| Compound | Space group | System | Functional | Phonon frequency below which 50% of the heat is carried for a grain size of 100 nm [1/cm] | Phonon frequency below which 90% of the heat is carried for a grain size of 100 nm [1/cm] |
|---|---|---|---|---|---|
| MgTi$_4$P$_6$O$_{24}$ | R$\bar{3}$ | at 300 K | r2SCAN meta-GGA | 77 | 270 |